harmonic phonons in HSE06 (as a correction to r2SCAN's) gives Gd2S3-type Sc2O3 [Pnma, No. 62] a root-mean-square displacement of O along one axis at 298 K by HSE06 of 0.077 Å and a mean frequency of O's phonons by HSE06 of 429 cm⁻¹.

harmonic phonons in HSE06 (as a correction to r2SCAN's) gives SrTm2O4 [Pnma, No. 62] a root-mean-square displacement of O along one axis at 298 K by HSE06 of 0.078 Å and a mean frequency of O's phonons by HSE06 of 388 cm⁻¹.

harmonic phonons in HSE06 (as a correction to r2SCAN's) predicts that Cd2SiO4 [R-3] (remark: relaxed again to a volume 9% larger than its try's) has a root-mean-square displacement of O along one axis at 298 K by HSE06 of 0.120 Å and a mean frequency of O's phonons by HSE06 of 470 cm⁻¹.

harmonic phonons in HSE06 (as a correction to r2SCAN's) predicts that scheelite-type SrCrO4 has a root-mean-square displacement of O along one axis at 298 K by HSE06 of 0.117 Å and a mean frequency of O's phonons by HSE06 of 441 cm⁻¹.

harmonic phonons in HSE06 (with PBEsol+U's Born charges) predicts that NdVO3 [P21/m] has a root-mean-square displacement of O along one axis at 298 K by HSE06 of 0.077 Å and a mean frequency of O's phonons by HSE06 of 411 cm⁻¹.

harmonic phonons in HSE06 (as a correction to r2SCAN's) gives Cd2GeO4 [R-3, No. 148] (remark: relaxed again to a volume 11% larger than its try's) a root-mean-square displacement of O along one axis at 298 K by HSE06 of 0.130 Å and a mean frequency of O's phonons by HSE06 of 442 cm⁻¹.

harmonic phonons in HSE06 (as a correction to r2SCAN's, with PBEsol+U's Born charges) predicts that triclinic NiV2O6 has a root-mean-square displacement of O along one axis at 298 K by HSE06 of 0.087 Å and a mean frequency of O's phonons by HSE06 of 462 cm⁻¹.

harmonic phonons in HSE06 (as a correction to r2SCAN's) gives Ca4Ta2O9 [P-3c1, No. 165] a root-mean-square displacement of O along one axis at 298 K by HSE06 of 0.083 Å and a mean frequency of O's phonons by HSE06 of 434 cm⁻¹.